## ScTaGe (space group Pnma), (101) surface
r²SCAN results
electron work function: 3.7 eV

## Sc6Sn2B (space group Fm-3m), face: (1 0 0)
a learned potential, on slabs that it relaxed and DFT didn't results
weighted surface energy ⟨γ⟩ from the Wulff construction (slabs optimised with an ML potential, not with DFT): 1.33 J/m2
fractional contribution of the dominant facet family to the Wulff surface area, using MLFF-relaxed rather than DFT-relaxed slabs: 62 %
flatness of the equilibrium crystal shape from slabs relaxed with a machine-learning potential rather than DFT: 1
Wulff shape elongation (MLIP-relaxed slabs, no DFT relaxation): 1
ECS sphericity from MLFF-relaxed slabs without DFT relaxation: 0.94
A({100})/A<sub>total</sub> in the Wulff construction (slabs relaxed by MLIP only, not DFT): 18 %

## cubic BAs (space group F-43m)
HSE results
magnetic moment per atom: 0.0 μB per atom

## Fe2VSi (space group Ama2), neutral Fe vacancy, Fe-rich
r²SCAN results
E<sub>f</sub>: 1.1 eV